First-principles data

Ca$_{2}$ScSe$_{3}$ (Immm) | r2SCAN+SOC | DOS near E$_{F}$ (about ±0.2 eV) 0.406 states/eV per atom
LaCu2Al3 (P6/mmm) | r²SCAN | DOS near E$_{F}$ (about ±0.2 eV) 0.277 states/eV per atom | isotropically averaged Drude plasma energy 4.435 eV | Drude plasma frequency for light polarized in the basal plane 4.558 eV | ħω_p,c 4.178 eV | orientation-averaged ρλ product 17.61 10⁻¹⁶ Ω m² | in-plane ρλ product 16.33 10⁻¹⁶ Ω m²